Simulation summary

With HSE06 hybrid DFT, we obtain for YAlSi [Cmcm] a ΔH_f of -0.52 eV atom⁻¹.

With GGA-PBEsol, we obtain for CsRbOsO2F4 [Cm] (+3% biaxial strain in the (001) plane, other dimensions held) a calculated energy band gap of 1.22 eV.

Calculations on Zn3HgS3Te [Pmm2, orthorhombic] with Stillinger-Weber (force field) yield a bulk modulus B_0 of 81 GPa.

Calculations on β-Lu2Si2O7 (pressure: 8 GPa) with r2SCAN meta-GGA yield an ε(0) of 8.4.

With r2SCAN meta-GGA, we obtain for CaCo2O6 [P-31m, trigonal] (remark: without LO-TO splitting) a highest-frequency Γ mode without LO–TO splitting of 685 cm-1.

Calculations on MgGaAlSe3Te [P1, triclinic] with HSE06 hybrid DFT yield a ΔH_f of -0.93 eV atom⁻¹.

Calculations on Cu2CaSnSSe3 [Cm] with HSE06 hybrid DFT yield an atomic volume of 25.2 Å^3/atom.

Calculations on Sr3Ca3SnS8 [R-3m, rhombohedral] with r2SCAN meta-GGA (remark: without LO-TO splitting) yield a highest-frequency Γ mode without LO–TO splitting of 274 cm-1.

Calculations on LuScS2Cl2 [Pmm2, orthorhombic] with optB88-vdW yield an atomic volume of 24.0 Å^3/atom.

With r2SCAN+D3(BJ), we obtain for Cs2K2BeAs2 [R-3m, rhombohedral] a ΔH_f of -0.55 eV atom⁻¹.

When unstrained AlSb (F-43m) is measured, the smallest direct gap is 2.3 eV (300 K). With evGW0@r2SCAN, we obtain for AlSb (+0.75% shear, axes [110] and [001]) a calculated smallest valence-to-conduction band gap at the same k-point of 2.573 eV.

Calculations on L10 CoPt [P4/mmm] (+2% uniaxial strain along [001]) with GGA-PBEsol yield a min. optical phonon freq. at Γ (imag. as negative) of 154.8 cm-1.